Relaxed structures from a DFT study of Mg on Ga's site next to interstitial H in GaP (F-43m)

They can include metastable forms, forms that only their symmetry keeps from distorting, and reference structures, such as a clean host or a free molecule. Many lattices were held, and may come from another functional. Learned potentials proposed many of the starting structures, and made any amorphous part.

A supercell with the defect (31 Ga, 1 H, 1 Mg and 32 P atoms), relaxed in r2SCAN:
65
Lattice="0 0 10.9039 0 10.9039 0 -10.9039 0 0" pbc="T T T"
Ga -5.445 0.005 -0.001
Ga -8.15 2.755 0.003
Ga -5.471 5.469 0.001
Ga -2.757 8.152 0.004
Ga -8.173 8.172 0.075
Mg -0.248 0.247 0.345
P -4.077 1.359 1.365
P -6.795 4.104 1.365
P -1.358 4.077 1.364
P -9.561 6.808 1.385
P -4.104 6.795 1.364
P -6.808 9.56 1.384
P -9.412 1.451 1.454
P -1.452 9.414 1.455
Ga -10.864 2.75 2.745
Ga -5.443 2.724 2.724
Ga -8.172 5.45 2.727
Ga -2.725 5.443 2.723
Ga -5.45 8.171 2.726
Ga -2.75 10.866 2.747
Ga -8.148 0.02 2.773
Ga -0.022 8.149 2.773
P -6.787 1.373 4.119
P -1.356 1.358 4.07
P -9.533 4.108 4.109
P -4.085 4.086 4.091
P -6.811 6.811 4.088
P -1.374 6.786 4.12
P -9.54 9.54 4.09
P -4.108 9.533 4.108
Ga -0.001 0.003 5.443
Ga -2.717 2.72 5.443
Ga -8.177 8.177 5.437
Ga -5.432 0.01 5.451
Ga -8.171 2.738 5.456
Ga -5.45 5.45 5.453
Ga -0.011 5.432 5.452
Ga -2.739 8.171 5.456
P -9.546 1.373 6.808
P -4.085 1.364 6.806
P -6.809 4.095 6.827
P -1.364 4.088 6.811
P -9.529 6.778 6.779
P -4.095 6.81 6.827
P -6.778 9.528 6.778
P -1.373 9.547 6.805
Ga -8.097 0.034 8.084
Ga -0.035 8.099 8.083
Ga -2.74 0.013 8.173
Ga -5.441 2.728 8.173
Ga -0.013 2.739 8.175
Ga -2.728 5.445 8.176
Ga -8.182 5.45 8.186
Ga -5.451 8.182 8.186
P -9.391 9.391 9.321
P -6.806 1.365 9.539
P -1.424 1.423 9.477
P -9.539 4.087 9.544
P -4.116 4.115 9.541
P -6.839 6.838 9.55
P -1.365 6.811 9.54
P -4.088 9.539 9.543
H -10.351 10.352 9.713
Ga -2.751 2.751 10.877
Ga -0.005 5.445 10.903

A supercell with the defect (31 Ga, 1 H, 1 Mg and 32 P atoms), relaxed in HSE06:
65
Lattice="0 0 10.9039 0 10.9039 0 -10.9039 0 0" pbc="T T T"
Ga -8.153 2.754 0.002
Ga -5.468 5.468 0
Ga -2.754 8.154 0.002
Ga -8.171 8.171 0.074
Mg -0.263 0.263 0.362
P -4.077 1.36 1.363
P -6.796 4.104 1.362
P -1.36 4.078 1.363
P -9.56 6.809 1.383
P -4.104 6.796 1.362
P -6.808 9.56 1.383
P -9.413 1.453 1.457
P -1.453 9.414 1.457
Ga -5.444 2.725 2.722
Ga -10.867 2.751 2.748
Ga -8.172 5.449 2.726
Ga -2.725 5.444 2.723
Ga -5.449 8.171 2.726
Ga -2.751 10.867 2.747
Ga -8.149 0.018 2.773
Ga -0.018 8.149 2.773
P -6.787 1.373 4.117
P -1.359 1.359 4.071
P -9.533 4.109 4.107
P -4.086 4.086 4.09
P -6.811 6.811 4.086
P -1.373 6.787 4.117
P -9.54 9.54 4.091
P -4.109 9.533 4.107
Ga -0.002 0.002 5.442
Ga -2.72 2.72 5.445
Ga -8.176 8.176 5.437
Ga -5.433 0.01 5.451
Ga -8.171 2.737 5.454
Ga -5.449 5.45 5.452
Ga -0.01 5.433 5.451
Ga -2.737 8.171 5.454
P -9.546 1.373 6.805
P -4.087 1.364 6.81
P -6.81 4.094 6.825
P -1.364 4.087 6.81
P -9.527 6.778 6.777
P -4.094 6.81 6.825
P -6.777 9.527 6.778
P -1.372 9.546 6.805
Ga -8.098 0.032 8.083
Ga -0.032 8.098 8.083
Ga -2.738 0.011 8.174
Ga -5.444 2.727 8.175
Ga -0.01 2.739 8.174
Ga -8.18 5.45 8.185
Ga -2.727 5.444 8.176
Ga -5.45 8.18 8.185
P -9.389 9.389 9.321
P -6.811 1.364 9.539
P -1.422 1.423 9.477
P -9.54 4.088 9.542
P -4.115 4.116 9.539
P -6.837 6.837 9.549
P -1.364 6.811 9.539
P -4.088 9.54 9.542
H -10.344 10.341 9.735
Ga -5.445 0.005 10.902
Ga -2.75 2.751 10.875
Ga -0.005 5.445 10.902

A supercell with the defect (31 Ga, 1 H, 1 Mg and 32 P atoms), relaxed in PBEsol:
65
Lattice="0 0 10.9039 0 10.9039 0 -10.9039 0 0" pbc="T T T"
Ga -5.445 0.005 -0.001
Ga -8.147 2.757 -0.001
Ga -5.471 5.471 0
Ga -2.757 8.149 0.002
Ga -8.185 8.184 0.081
Mg -0.217 0.217 0.358
P -4.076 1.358 1.365
P -6.794 4.105 1.363
P -1.358 4.076 1.364
P -9.564 6.808 1.387
P -4.105 6.794 1.363
P -6.808 9.564 1.387
P -9.401 1.459 1.463
P -1.459 9.402 1.465
Ga -5.443 2.725 2.723
Ga -10.866 2.751 2.747
Ga -8.172 5.449 2.726
Ga -2.725 5.443 2.723
Ga -5.45 8.171 2.726
Ga -2.751 10.867 2.748
Ga -8.144 0.021 2.781
Ga -0.022 8.143 2.782
P -6.782 1.375 4.124
P -1.357 1.358 4.069
P -9.533 4.109 4.109
P -4.086 4.086 4.091
P -6.811 6.811 4.088
P -1.376 6.781 4.124
P -9.541 9.54 4.091
P -4.109 9.533 4.108
Ga -0.003 0.002 5.443
Ga -2.718 2.72 5.444
Ga -8.176 8.176 5.438
Ga -5.429 0.01 5.455
Ga -8.171 2.739 5.456
Ga -5.45 5.45 5.454
Ga -0.01 5.429 5.455
Ga -2.74 8.17 5.456
P -9.547 1.373 6.804
P -4.081 1.364 6.81
P -6.809 4.095 6.829
P -1.363 4.085 6.813
P -9.526 6.776 6.778
P -4.096 6.809 6.829
P -6.776 9.527 6.778
P -1.374 9.545 6.804
Ga -8.097 0.032 8.081
Ga -0.031 8.097 8.081
Ga -2.736 0.01 8.175
Ga -5.44 2.728 8.174
Ga -0.011 2.736 8.176
Ga -2.727 5.444 8.177
Ga -8.181 5.452 8.188
Ga -5.453 8.181 8.188
P -9.405 9.405 9.319
P -6.806 1.365 9.536
P -1.408 1.407 9.485
P -9.539 4.087 9.543
P -4.111 4.112 9.544
P -1.364 6.81 9.539
P -4.088 9.539 9.543
P -6.846 6.846 9.553
H -10.406 10.403 9.622
Ga -2.742 2.742 10.878
Ga -0.005 5.445 10.903

A supercell with the defect (31 Ga, 1 H, 1 Mg and 32 P atoms), relaxed in RPBE:
65
Lattice="0 0 10.9039 0 10.9039 0 -10.9039 0 0" pbc="T T T"
Ga -5.445 0.006 0
Ga -0.007 5.445 -0.001
Ga -2.756 8.151 0
Ga -8.193 8.192 0.09
Mg -0.203 0.203 0.344
P -4.075 1.358 1.365
P -6.795 4.104 1.363
P -1.358 4.075 1.365
P -9.568 6.808 1.39
P -4.104 6.795 1.363
P -6.808 9.566 1.39
P -9.406 1.446 1.451
P -1.447 9.407 1.453
Ga -10.864 2.744 2.74
Ga -5.443 2.725 2.723
Ga -8.171 5.449 2.726
Ga -2.725 5.442 2.722
Ga -5.45 8.171 2.726
Ga -2.744 10.866 2.741
Ga -8.145 0.023 2.783
Ga -0.024 8.144 2.784
P -6.782 1.378 4.126
P -1.356 1.357 4.067
P -9.533 4.106 4.105
P -4.086 4.086 4.092
P -6.811 6.811 4.088
P -1.379 6.781 4.127
P -9.541 9.54 4.092
P -4.106 9.533 4.105
Ga -0.003 0.003 5.443
Ga -2.716 2.719 5.441
Ga -8.177 8.177 5.438
Ga -5.426 0.01 5.454
Ga -8.171 2.741 5.458
Ga -0.009 5.427 5.454
Ga -5.451 5.45 5.454
Ga -2.742 8.171 5.458
P -9.547 1.374 6.805
P -4.077 1.364 6.812
P -6.809 4.097 6.831
P -1.363 4.083 6.814
P -9.526 6.775 6.778
P -4.098 6.81 6.831
P -6.776 9.527 6.778
P -1.374 9.546 6.805
Ga -8.097 0.035 8.082
Ga -0.034 8.097 8.081
Ga -2.732 0.011 8.18
Ga -5.439 2.728 8.174
Ga -0.012 2.733 8.18
Ga -2.728 5.443 8.177
Ga -8.181 5.454 8.19
Ga -5.455 8.181 8.19
P -9.415 9.415 9.325
P -6.805 1.365 9.537
P -1.4 1.4 9.497
P -9.54 4.087 9.544
P -4.112 4.113 9.544
P -1.364 6.81 9.539
P -4.088 9.54 9.544
P -6.854 6.853 9.558
H -10.41 10.404 9.617
Ga -2.741 2.741 10.879
Ga -8.149 2.755 10.902
Ga -5.474 5.474 10.901
